orthorhombic ISbTe (space group Pnma) was studied in HSE06 with spin-orbit coupling, where its minimum direct gap minus fundamental gap from HSE06 with spin-orbit coupling equals 0.07 eV and its HSE06 energy gap without minus with spin-orbit interaction equals 0.21 eV.

Within phonons alone in PBEsol, with the spins held in order, at 300 K, MnCoRhSi (space group P4/nmm) is found to have an electron-phonon resistivity ρ$_{e}$-ph at room temperature of 16.62 μΩ-cm and a phonon-limited electron MFP at room temperature of 11.7 nm.